{"formula": "Mg2Al3InS8", "sg": "R-3m", "xc": "RPBE", "E_mix (ref. MgIn2S4 and MgAl2S4, both Fd-3m) [meV/atom]": 14.15}